| formula | space group | system | functional | result |
|---|---|---|---|---|
| CoSiTi | Pnma | -2% axial strain in the [100] direction | r2SCAN | electronic density of states near the Fermi level (within about 0.4 eV) 0.727 states/eV per atom; strain-induced change in total energy 4.562 meV atom⁻¹; applied uniaxial stress (σ > 0 for tension) -5.276 GPa |
| SrCa3Ir2Ag2N2 | Fmmm | - | WC | electronic density of states near the Fermi level (within about 0.4 eV) 0.382 states/eV per atom |
| ordered Sn0.5Ge0.4375Si0.0625 | P3m1 | biaxially strained by +1.5% in the (11-20) plane | r2SCAN | electronic density of states near the Fermi level (within about 0.4 eV) 0.121 states/eV per atom; strain-induced change in total energy 4.194 meV atom⁻¹; average in-plane stress (tensile positive) 1.622 GPa |
| Mo3InC2 | P63/mmc | - | r2SCAN | electronic density of states near the Fermi level (within about 0.4 eV) 0.668 states/eV per atom |